{"formula": "2H-MoSe2", "case": "interstitial Fe atom (Fe_i)", "xc": "DD-RSH-CAM", "remark": "this charge state isn't settled", "distance from the Fe atom to its nearest neighbour, Se (charge +2) [Å]": 2.57, "distance from the Fe atom to its nearest neighbour, Se (charge 0) [Å]": 2.57, "distance from the Fe atom to its nearest neighbour, Se (charge -2) [Å]": 2.35}